Simulation summary

CdCaAg4N2I2 (I4/mmm, tetragonal); DFT-PBEsol (remark: doubtful); volume per atom: 19 Å³ per atom
sinoite (disilicon dinitride oxide), N-site Ge, on 1 of 16 sublattice sites; PET-OMat-S+D3(BJ) (machine-learned potential); ΔE_sub: 6.6 eV
Co (Fd-3m), (001) surface, 7.6 Å film; DFT-PBEsol (remark: doubtful: it includes the strain energy of another functional's geometry); specific surface energy: 3.5 J/m2 [measured: Co (Fm-3m): mean surface energy = 1.95 J/m² (solid-vapour, near melting point)]
CoAl3 (Pm-3m, cubic), (111) surface plane, film 4.3 angstroms in thickness; SevenNet-0 (machine-learned potential); specific surface energy: 0.9 J/m2